[LDA] fluorite-type Al2Au(1 1 1), 17.3 Å film (remark: doubtful: it includes the strain energy of another functional's geometry): surface energy = 1.26 J/m²
[MACE-MPA-0 (machine-learned potential)] SnP (tin monophosphide) in P-3m1, Pb_Sn center, 1 in 18 (remark: doubtful: it relaxed to a cell whose proportions differ from the given one's by over 8%): substitution energy E_sub = 0.25 eV